DFT results

Mn2ZnGaGe2 (Cmcm) by DFT-HSE06 (remark: doubtful) => cell volume per atom 17.5 Å³ per atom
Au2MgScSi2 (P-6m2, No. 187) by DFT-r2SCAN => cell volume per atom 17.5 Å³ per atom